[transition-state theory on HSE06-D3(BJ)//r2SCAN+rVV10 (no better than guessing on published processes)] dimerized Ge(100) (2×1) with one Ge-H bond on every dimer atom vs. a-SiO2 with [OH] = 4.1 nm⁻², initial uptake of SiCl4 with no inhibitor, 10 Pa precursor partial pressure (remark: r2SCAN+rVV10 missed its lab check on sticking probabilities; first steps on ideal surfaces, not a film's selectivity; one patch of a glass that a learned potential made; the limits are for a further step that takes 1 s or no time; the reference surface relaxed to a lower form; the slab has a lower form; this approach missed its lab check on selectivity): log10 relative uptake rate (H-terminated Ge vs. SiO2, 400 °C, lower limit) = -4.9, log10 relative uptake rate (H-terminated Ge vs. SiO2, 500 °C, lower limit) = -4.1, log10 relative uptake rate (H-terminated Ge vs. SiO2, 600 °C, lower limit) = -3.5, upper bound on log10 of the ratio of the uptake rate on H-terminated Ge to that on SiO2 at 400 °C = -2.6, upper bound on log10 of the ratio of the uptake rate on H-terminated Ge to that on SiO2 at 500 °C = -2.1, upper bound on log10 of the ratio of the uptake rate on H-terminated Ge to that on SiO2 at 600 °C = -1.7